Simulation summary

Σ5 (310)[001] symmetric tilt coincidence-site-lattice boundary in CsCl-type RuAl with Cl occupying the Ru site, solute on the Ru site 1.2 Å away from the interface plane, boundary area of 0.84 nm² per solute atom / r2SCAN (remark: not checked against measurements) / E_seg relative to a substitutional site in bulk RuAl (negative if bound) -0.21 eV